DFT results

Q: What does PBEsol give for Si: silicon with 1 As added and 3 Si removed, in charge state −2, structure 3686cf?
A: The energy from the start is -0.51 eV.

Task: estimate the r²SCAN+U+rVV10 result for chromium oxybromide (space group Pmmn, No. 59).
Answer: computed least direct gap 1.81 eV

Q: What does r2SCAN give for Cs₄GeO₄ (space group P-1, No. 2)?
A: The energy of formation is -1.8 eV/atom.

Task: estimate the r2SCAN result for Ir₆Gd₂B (space group Fm-3m, No. 225).
Answer: volume 16 Å³/atom